{"compound": "orthorhombic InAsTe", "space_group": "Pnma", "system": "elements: metals", "method": "r2SCAN+rVV10", "minimum site-exchange energy of two unlike atoms [eV]": 0.59}
{"compound": "tetragonal Bi2SmO4Br", "space_group": "P4/mmm", "system": "selenium substitutional on bromine (Se_Br)", "method": "the study of a defect (r2SCAN, against HSE06's band edges, with one trapped carrier's self-interaction removed)", "E_form (mid-gap Fermi level, growth conditions favoring the defect) [eV]": 0.44}
{"compound": "tetragonal CdPd2Y5", "space_group": "I4/mcm", "method": "r2SCAN", "shear modulus μ [GPa]": 13, "elastic modulus [GPa]": 36}
{"compound": "hcp Gd", "space_group": "P63/mmc", "method": "r2SCAN", "largest site-resolved magnetic moment [Bohr magnetons]": 7.59, "μ_0M_s [T]": 2.73, "magnitude of the spin polarization at the Fermi level [%]": 22, "energetic preference for ferromagnetism over the lowest-lying alternative ordering [meV per magnetic atom]": 6, "experiment": "ordered moment 6.44 μB (single crystal, for Gd, local 4f moment by spin density integration, below saturation at unstated measurement temperature, excludes conduction electron polarization, polarized neutron diffraction), saturation magnetisation 2.589 T (0 K)"}
{"compound": "spinel CoCr2O4", "space_group": "Fd-3m", "system": "neutral O vacancy, O-rich", "method": "r2SCAN+U", "E_f [eV]": 5.80}
{"compound": "CaF2-type cobalt disilicide", "system": "(111) facet", "method": "the study of adsorption in BEEF-vdW (on RPBE's structures)", "BEEF-vdW error estimate for E_ads(H) [eV]": 0.07, "BEEF-vdW ensemble spread in ΔE_ads(CO) [eV]": 0.18, "BEEF-vdW ensemble spread of the difference between the H* and CO* binding energies [eV]": 0.13}
{"compound": "orthorhombic Fe3Mn13", "space_group": "Amm2", "system": "(011) facet", "method": "RPBE", "remark": "on the MnFe side of (011), next to Fe and Mn", "dissociation barrier of adsorbed N2 (RPBE) [eV]": 0.63, "RPBE dissociative adsorption energy of N2 (adjacent fragments) [eV]": -0.87}
{"compound": "tetragonal In3Ti5", "space_group": "P4/mmm", "method": "r2SCAN", "enthalpy of formation [eV per atom]": -0.22}